Compound & Symmetry & Theory & Calculated band gap [eV] \\
\hline
orthorhombic WMnCa$_{2}$N$_{4}$ & No. 31 & HSE06 & 3.0 \\
trigonal PtNi$_{3}$Tl$_{2}$Se$_{6}$ & No. 164 & HSE06 & 0.9 \\